Simulation summary

W2N in I41/amd, tetragonal, freestanding [001]-oriented nanowire, 0.48 nm in diameter,, 12 atoms per repeat, as W8N4, 300 K, current along the wire | PBEsol on rescaled r2SCAN geometries (remark: not checked against measurements; functionals differ widely on its moments) | ballistic conductance (Fermi level shifted by -0.2 eV): 0.381 G₀ | ballistic conductance (Fermi level shifted by -0.1 eV): 1.04 G₀ | ballistic conductance (Fermi level shifted by +0.1 eV): 1.62 G₀ | ballistic conductance (Fermi level shifted by +0.2 eV): 1.35 G₀
GaN, Fe on the Ga site complexed with Li on the Ga site, charge -2, Cs symmetry, local vibrational mode: the 5th highest of 9, mainly a stretch of N-Li, in a phonon gap | r²SCAN (remark: its lab check passed, but had no case like this) | harmonic wavenumber: 500 cm-1 | harmonic wavenumber (¹⁵N in place of ¹⁴N at an N 2.03 Å from the defect's Li): 492 cm-1
clean (111) surface of Cu2O, surface Cu atom (bonded to 2 O, and to C and Mo of the adsorbate; 0.8 Å below the adsorbate-free surface's top heavy atom) beside intact adsorbed Mo(CO)6, coverage 0.81 per nm² | r2SCAN ΔSCF on r2SCAN+rVV10 geometries (remark: its lab check passed, but had no case like this; another termination may be more stable; the surface is metastable, as it has a lower form; partly dissociated, with a bond stretched by over 18%; includes a rearrangement of the slab; a bond of the surface opens; less sure for a transition metal in a compound) | core-level Cu 2p3/2 binding-energy shift (relative to the substrate's own line): 0.14 eV | initial-state part of the Cu 2p3/2 shift (relative to the substrate's own line): -0.13 eV | final-state (screening) part of the Cu 2p3/2 shift (relative to the substrate's own line): 0.27 eV
amorphous SiO2 with 4.1 OH per nm², band of the C-C stretch of CH3 bonded to C (mixed with the N-C stretch of CH2 bonded to C and N; rock of CH3 bonded to C; the lower in wavenumber of 2 such; one mode per cell) at the reacting site before the step O-H* + O-Hf(NEtMe)3* → (O)2Hf(NEtMe)2* + HNEtMe (earlier: Hf(NEtMe)4 binds at O-H and loses NEtMe as HNEtMe), 1.5 nm² cell | GGA-PBEsol (remark: not checked against measurements; one small patch, and a learned potential made the glass) | infrared intensity (per cell, field normal to the surface): 20 km/mol
otherwise H-covered diamond(001)-2×1, reaction BH3(g) → BH2* + H* (dissociative adsorption) at the two atoms of one dimer (bare C and bare C), 1.01 nm² cell | r2SCAN+rVV10 (remark: this method missed its lab check on barriers; no saddle was found) | activation barrier (from the start of the path): 0.00 eV
reaction of adsorbed cyclo[CH(O)CHCH2CH2CHCH] with adsorbed O to adsorbed cyclo[CH(O)CHCHCH2CHCH] and OH on Rh(100) | r2SCAN+rVV10//rev-vdW-DF2 (remark: not checked against measurements) | reaction energy (each species adsorbed separately): -0.57 eV
diamond cubic Si in Fd-3m, Cl on Si's site, charge 0, spin 1/2, about C1 symmetry, nucleus: Si with 4 Si at 2.35 to 2.36 Å, 3.63 Å from the atom with the most spin | DD-PBE0 on HSE06 geometries (remark: may be spin-contaminated; the isotropic part lacks core polarization) | isotropic ²⁹Si hyperfine coupling a: -35.3 MHz | axial ²⁹Si hyperfine coupling b (A∥ = a + 2b): -2.89 MHz
CH2* on hfac-precovered Ir(111) (1.9 hfac/nm²), 1.61 nm² cell, hfac: hexafluoroacetylacetonate | rev-vdW-DF2 | net Bader charge on the adsorbate: -0.15 e | work function change on adsorption: -0.07 eV | highest harmonic wavenumber of the adsorbate: 2988 cm-1
O_i in amorphous InGaZnO4 with a low mass density of 5.53 g/cm³, at a site where it rests at charge 0 as a peroxide ion, with O bonded to Zn at 2.00 Å, Ga at 2.05 Å, In at 2.38 Å, and O bonded to Zn at 1.97 Å, Zn at 2.11 Å, Fermi level at the conduction band minimum, against ½O2 | HISS (remark: a learned potential made the glass; not checked against measurements, and a related check on crystals missed; a single hole may be bound too weakly; one site in one model; includes a lasting rearrangement of the glass) | formation energy (charge -1): -0.40 eV
zircon-type ZrSiO4, Ag on the Si site | r²SCAN (remark: the spin is unsure; this charge state isn't settled) | local moment on the Ag atom (charge +2, in its PAW sphere): -0.01 μB | local moment on the Ag atom (charge 0, in its PAW sphere): 0.19 μB | local moment on the Ag atom (charge -2, in its PAW sphere): 0.45 μB
ordered Ga0.75Al0.25P in P-43m, cubic, B on the P site, an ordered alloy, with the pure elements as reservoirs | r2SCAN with HSE06 band edges (remark: not checked against measurements) | formation energy with Fermi level in mid gap: 2.91 eV | most stable charge with Fermi level in mid gap: -2 e
COOH adsorbed on Mo(110) precovered with 1.7 (CH3)3CN per nm², 1.75 nm² cell | RPBE//rev-vdW-DF2 (remark: the same calculation in rev-vdW-DF2 missed its lab check on clean surfaces; the clean surface's cell may differ in width) | change in adsorption energy from the clean surface (positive if weaker): -0.10 eV
post-reaction complex of the silylation MoOF4 + SiHCl3 → MoO(SiCl3)F3 + HF in the gas phase, singlet | PBE0-D3(BJ)//ωB97X-D3(BJ) (remark: not checked against measurements) | enthalpy at 298 K relative to the separated reactants: 60.8 kJ/mol
additional F atom in a-W36Si14N50, in one cell, at the most stable site, with nearby atoms W 2.10, W 2.17, N 2.45 Å away | r²SCAN (remark: a learned potential made the glass) | vibrational frequency of F in the fixed host (lowest of three modes): 222 cm⁻¹ | vibrational frequency of F in the fixed host (middle of three modes): 312 cm⁻¹ | vibrational frequency of F in the fixed host (highest of three modes): 435 cm⁻¹
solid Ca2(C9H21N2O)2(hmds)2 (C9H21N2O has SMILES CCC([O-])(CN(C)C)CN(C)C), molecular crystal, space group Pbca, 4 formula units per primitive cell, hypothetical packing copied from the Sr analogue | rev-vdW-DF2 | density: 1.133 g/cm³ | shortest lattice constant: 11.698 Å | middle lattice constant: 18.905 Å | longest lattice constant: 19.821 Å
MgO, Pt on the Mg site, net spin 1 μB at charge +1 and 2 μB at charge 0 | HISS | mass-weighted displacement ΔQ between the charge states (+1/0): 1.66 amu^½ Å | largest displacement of an atom between the charge states (+1/0): 0.17 Å